[LAK on r2SCAN geometries] amorphous oxide with a metal composition of In:Ga:Zn = 2:1:3, O atom (bonded to 3 In and 1 Zn; 3.84 Å from the defect) at interstitial H (charge -1; as H on metal; nearest metals Zn at 1.7 Å, Zn at 1.9 Å, Zn at 2.5 Å, Zn at 2.8 Å and Zn at 3.1 Å) (remark: such values missed their lab check; a learned potential made the glass; usually not the lowest form at this charge; includes a lasting rearrangement of the glass): ¹⁷O quadrupole coupling C_Q (eQV_zz/h) = -2.51 MHz